## quartz (SiO2) (space group P3_221), H interstitial defect neighboring a Zr-for-Si substitution (H(i)–Zr(Si)), net magnetization 1 μB (q = 0), 0 μB (q = -1), metastable geometry for q = 0
HSE06 results
remark: one charge is never the lowest (negative U); one vibration describes it poorly; such values missed their lab check
Huang–Rhys factor for lattice relaxation after the charge-state change -1 → 0, evaluated in charge state 0: 61
ħΩ (charge 0, 0/-1 configuration coordinate): 31 meV
Huang–Rhys factor for lattice relaxation after the charge-state change 0 → -1, evaluated in charge state -1: 50
ħΩ (charge -1, 0/-1 configuration coordinate): 60 meV
emission FWHM at 0 K for hole capture in charge state -1: 0.66 eV